Crystal & Space group & Case & Functional & Remark & Result \\
\hline
D022 vanadium trialuminide & - & applied [100]–[001] shear of +1.2% & HSEsol & - & density of states within about 0.2 eV of the Fermi energy 0.117 states/eV per atom \\
tetragonal LuCdSn₂ & P4/nmm, tetragonal & - & DFT-PBEsol & - & density of states within about 0.2 eV of the Fermi energy 0.430 states/eV per atom; Hill-averaged shear modulus GH 34.99 GPa; Young's modulus (Voigt–Reuss–Hill average) 89.74 GPa; C11 103.7 GPa; C12 63.51 GPa; C13 46.46 GPa \\
tetragonal VW₈ & I4/mmm, tetragonal & applied [100]–[001] shear of +1.8% & DFT-r2SCAN & - & density of states within about 0.2 eV of the Fermi energy 0.370 states/eV per atom; energy relative to the unstrained structure 2.146 meV per atom; shear stress component 2.437 GPa \\
ScPt3Ge & P4mm & - & PBEsol+SOC & - & density of states within about 0.2 eV of the Fermi energy 0.392 states/eV per atom \\
monoclinic Pr₂Ru₂Al₂C & C2/m, monoclinic & - & HSE03 & - & density of states within about 0.2 eV of the Fermi energy 0.460 states/eV per atom; spin polarization near the Fermi level -0.94 %; maximum local spin moment 1.973 μ_B \\
hexagonal SrCuSn & P6₃/mmc, hexagonal & - & DFT-r2SCAN & - & density of states within about 0.2 eV of the Fermi energy 0.805 states/eV per atom; Hill-averaged shear modulus GH 19.97 GPa; Young's modulus (Voigt–Reuss–Hill average) 52.70 GPa; C11 87.12 GPa; C12 59.25 GPa; C13 26.58 GPa \\
hexagonal Nb₆NiBi₂ & P6̄2m, hexagonal & - & DFT-PBEsol & - & density of states within about 0.2 eV of the Fermi energy 0.921 states/eV per atom \\
cubic Cs₂NaTiCl₆ & Fm3̄m, cubic & external pressure of 1.5 GPa & DFT-r2SCAN & doubtful: the average over energy may be far from the value at the Fermi level itself, and can even change the other way & density of states within about 0.2 eV of the Fermi energy 0.747 states/eV per atom \\